Within WC, pyrite-type RuO2 is found to have a N(E) within ~0.4 eV of E_F of 0.544 states/eV per atom.